Simulation summary

formula, symmetry, system, functional, remark, result, experiment
ZnSnAs2, P-4m2, -, DFT (PBEsol), -, shear modulus (VRH average) 31.38 GPa; isotropic Young's modulus in the Voigt–Reuss–Hill (VRH) scheme 80.46 GPa; total-energy difference E − E_I-42d 4.45 meV per atom; Hill-averaged Poisson ratio 0.282; polycrystalline longitudinal sound velocity 4.322 km s⁻¹; v_t (polycrystal) 2.381 km s⁻¹, "ZnSnAs2 (I-42d): Young's modulus = 97.7 GPa, transverse speed of sound = 2.49 km/s"
RuSi2, Fm-3m, -, r2SCAN meta-GGA, -, mean density of states in a window of roughly ±0.2 eV centred on E_F 0.712 states/eV per atom; mean Fermi velocity ⟨v_F⟩ 5.982 10⁵ m/s, -
Hf3Si3N8, R3, -, DFT (PBEsol), -, hole conductivity effective mass (directional harmonic mean) 1.405 mₑ, -
Eu3Pt7C2, R-3m, -, PBE+U, -, lattice parameter a 5.648 Å; c-axis length 22.75 Å, -
monoclinic GeSi5N8, Pm, "(100) biaxial strain, ε_∥ = -2.25%, ε_⊥ = 0", GFN1-xTB (tight binding), doubtful, effective mass of electrons 0.85 mₑ, -
trigonal InGa3Al2N6, P3m1, "(11-20) biaxial strain, ε_∥ = +2%, ε_⊥ = 0", HSE06@PBE, -, calculated band gap 1.9 eV, -
cubic WS3, Pm-3m, P = 3 GPa, DFT-LDA, -, mean density of states in a window of roughly ±0.4 eV centred on E_F 0.590 states/eV per atom, -
cubic Pb2SnTiO6, Fm-3m, P = 3 GPa, HSE06 hybrid DFT, -, calculated band gap 4.3 eV, -
4H-Cu, -, -, EAM (force field), without LO-TO splitting, top zone-centre optical mode 259 1/cm, -
CoNiCu, C2, -4.5% biaxial strain in the (010) plane, DFT (PBEsol), -, atomic volume 10 A^3/atom, -
trigonal PbSiC2, P3m1, biaxially strained by -1% in the (0001) plane, PET-OMat-S (machine-learned potential), -, atomic volume 14 A^3/atom, -
orthorhombic TiMo, Cmmm, "ε_[001] = +2%, uniaxial", EAM (force field), doubtful: it relaxed to a cell whose proportions differ from the given one's by over 8%, strain-induced change in total energy 4.490 meV per atom; uniaxial stress σ (positive in tension) 4.351 GPa, -